DFT results

Q: What does r²SCAN give for Pd4ScSb (space group C2/m, No. 12)?
A: The calculated band gap with spin-orbit coupling is 0.00 eV.

Task: estimate the r²SCAN result for Hf2Nb2Al3 (space group P6/mmm).
Answer: shear modulus 99.4 GPa, Young's modulus 242 GPa, Poisson ratio 0.22, density 8.32 g/cm³, hydrostatic bulk modulus 143 GPa and universal anisotropy index 0.05

Q: What does r²SCAN give for Ni2SrBaAs4 (space group Amm2, No. 38)?
A: The elastic constant (C44) is 50.5 GPa, the elastic constant (C55) is 8.1 GPa and the elastic constant (C66) is 32.3 GPa.

Q: What does r²SCAN give for Ir4La2Ge3As (space group P-4m2, No. 115)?
A: The states at the Fermi level is 0.36 per eV per atom.

Task: estimate the r²SCAN shifted to the HSE06 gap result for Cu3LiS2 (space group Ibam, No. 72).
Answer: calculated onset above band gap 0.23 eV, onset of direct absorption at 10 per μm 3.31 eV, direct absorption at 589 nm 0.00 per μm and efficiency of an ideal solar cell 0.5 μm thick by direct absorption 14.1 %

Q: What does r²SCAN+rVV10 give for KLiNpBr6 (space group P-31c)?
A: The sizes of spin moments (with spin-orbit coupling, Np) is 2.82 μB.

Task: estimate the r²SCAN result for Sn3IrRh2Y3 (space group P-62m, No. 189).
Answer: absorption of a small sphere in water (400 to 700 nm) 14 μm²/μm³ and absorption of a small sphere in water (700 to 1350 nm) 6.4 μm²/μm³

Q: What does r²SCAN+rVV10 shifted to the HSE06 gap give for InI (space group Cmcm, No. 63)?
A: The calculated onset above band gap is 0.24 eV, the onset of direct absorption at 10 per μm is 2.30 eV, the direct absorption at 589 nm is 3.5 per μm and the efficiency of an ideal solar cell 0.5 μm thick by direct absorption is 23.3 %.

Task: estimate the r²SCAN shifted to the HSE06 gap result for Rb4P2Se6·4H2O (space group Pnnm, No. 58).
Answer: refractive index at 589 nm (along a) 2.00, refractive index at 589 nm (along b) 2.12 and refractive index at 589 nm (along c) 2.18

Task: estimate the r²SCAN result for SnOsPa (space group P-62m, No. 189).
Answer: mean interband ε2 from 800 to 2500 nm 25

Q: What does r²SCAN give for Ga4Sc4Y5 (space group I4/m, No. 87)?
A: The electrons outside the atoms per formula unit is 0.40.

Task: estimate the r²SCAN result for Cu5Y6 (space group Immm, No. 71).
Answer: unscreened plasma energy of free electrons 3.29 eV, least unscreened plasma energy over polarisations 2.53 eV, lowest plasmon 12.05 eV, plasmonic quality −ε1/ε2 at 633 nm 0.50, sunlight absorbed by an opaque piece 40 % and daylight through a 10 nm film 46 %

Task: estimate the HSE06 result for V4MgO10 (space group Pm, No. 6).
Answer: sizes of the largest moments within atomic spheres (V) 0.70 μB

Task: estimate the r²SCAN+rVV10 result for SnRb2Te2Se (space group P-1, No. 2).
Answer: electron mass (at 20° from [01−1]) 0.90 m_e, electron mass (at 16° from b) 1.4 m_e and electron mass (at 11° from the normal to the bc plane) 4.9 m_e

Q: What does r²SCAN give for Y3Co2Ni (space group P4/mmm)?
A: The mean interband ε2 from 800 to 2500 nm is 17.

Q: What does r²SCAN give for AlCo4 (space group I4/m, No. 87)?
A: The mean Bader charge (Co) is -0.47 e and the mean Bader charge (Al) is 1.89 e.

Task: estimate the r²SCAN+rVV10 result for C12H4F6 (space group C2/c).
Answer: electron density of states mass 11 m_e, effective density of conduction states at 300 K 9.7e+20 per cm³, distance to the next conduction band 0.00 eV, hole mass 3.1 m_e, hole density of states mass 8.9 m_e and effective density of valence states at 300 K 6.7e+20 per cm³

Task: estimate the r²SCAN result for Ga4Ce3Cl (space group I4/mcm, No. 140).
Answer: field gradient Vzz (Ga) 3.96 ×10²¹ V/m², field gradient's asymmetry (Ga) 0.36, quadrupole coupling size (Ga) 16.4 MHz, highest NQR line (Ga) 8.35 MHz, field gradient Vzz (Cl) -1.38 ×10²¹ V/m² and field gradient's asymmetry (Cl) 0.06

Q: What does r²SCAN give for InPtY2 (space group P4/mmm, No. 123)?
A: The shear modulus is 31.2 GPa, the Young's modulus is 82.8 GPa, the Poisson ratio is 0.33, the density is 8.44 g/cm³, the hydrostatic bulk modulus is 79.1 GPa and the universal anisotropy index is 0.68.

Task: estimate the r²SCAN result for antiperovskite SnSc3C.
Answer: states at the Fermi level 0.51 per eV per atom

Q: What does r²SCAN+rVV10 give for Ca2P (space group I4/mmm, No. 139)?
A: The wavelength (dip in reflectance) is 580 nm and the reflectance (dip in reflectance) is 22 %.

Task: estimate the r²SCAN shifted to the HSE06 gap result for RuMgO4 (space group P2/c, No. 13).
Answer: refractive index at long wavelengths 2.94, electronic permittivity 8.63, refractive index at 589 nm 3.04, birefringence at long wavelengths 0.287, birefringence at 589 nm 0.753 and onset of direct absorption at 1 per μm 1.52 eV

Q: What does r²SCAN+U give for Mo2CaO4 (space group Cmcm, No. 63)?
A: The shear modulus is 72.2 GPa, the Young's modulus is 190 GPa, the Poisson ratio is 0.31, the density is 5.85 g/cm³, the hydrostatic bulk modulus is 170 GPa and the universal anisotropy index is 0.54.

Task: estimate the r²SCAN result for CuY2Ge3 (space group Pmm2, No. 25).
Answer: colour CIELAB (L*) 78, colour CIELAB (a*) 1, colour CIELAB (b*) 4 and colour CIELAB (C*) 4